CuFeLi3H6 (space group R-3m) by r2SCAN shifted to the HSE06 gap => ordinary refractive index at 589 nm 2.07, c-axis refractive index at 589 nm 2.35
Pm2CeTl3S6 (space group C2/m) by r2SCAN+rVV10 shifted to the HSE06 gap => index of refraction for a-polarized light (589 nm) 2.46, refractive index nb at 589 nm 2.46, n(589 nm, E ⊥ ab) 2.48
Cs2SiH4F2 (space group C2/m) by r2SCAN shifted to the HSE06 gap => 589 nm refractive index for polarization 42° off the c-axis 1.62, 589 nm refractive index along an indicatrix axis inclined at 39° to a 1.70, refractive index nb at 589 nm 1.72
PdRb4P2S8 (space group P-1) by r2SCAN+rVV10 shifted to the HSE06 gap => refractive index at 589 nm for light polarized at 27° to b 2.03, 589 nm refractive index along an indicatrix axis inclined at 11° to a 2.04, 589 nm refractive index for polarization 36° off the c-axis 2.30
Cs2LiBi (space group Cmcm) by r2SCAN+rVV10 shifted to the HSE06 gap => index of refraction for a-polarized light (589 nm) 3.39, refractive index nb at 589 nm 4.07, c-axis refractive index at 589 nm 4.00
MnGeB2O6 (space group R-3) by r2SCAN+U shifted to the HSE06 gap => ordinary refractive index at 589 nm 1.84, c-axis refractive index at 589 nm 1.76
GaBa2AsTe5 (space group Cmc2_1) by r2SCAN+rVV10 shifted to the HSE06 gap => index of refraction for a-polarized light (589 nm) 4.75, refractive index nb at 589 nm 3.41, c-axis refractive index at 589 nm 4.18
BNH2F2 (space group Cmc2_1) by r2SCAN+rVV10 shifted to the HSE06 gap => index of refraction for a-polarized light (589 nm) 1.50, refractive index nb at 589 nm 1.48, c-axis refractive index at 589 nm 1.49
FeRbCl3 (space group C2/c) by r2SCAN+U shifted to the HSE06 gap => refractive index at 589 nm nearly normal to the ac plane 1.74, 589 nm refractive index along an indicatrix axis inclined at 18° to a 1.75, 589 nm refractive index for polarization 15° off the c-axis 1.79
TlAgCa2Br6 (space group R3) by r2SCAN+rVV10 shifted to the HSE06 gap => ordinary refractive index at 589 nm 1.97, c-axis refractive index at 589 nm 1.94
CsRbPdS2 (space group Imm2) by r2SCAN+rVV10 shifted to the HSE06 gap => index of refraction for a-polarized light (589 nm) 2.85, refractive index nb at 589 nm 2.40, c-axis refractive index at 589 nm 2.06
CeAg2RbCl8 (space group P-1) by r2SCAN+rVV10 shifted to the HSE06 gap => 589 nm refractive index along an indicatrix axis inclined at 28° to a 1.03, 589 nm refractive index for polarization 50° off the c-axis 1.92, refractive index at 589 nm for light polarized at 12° to b 2.12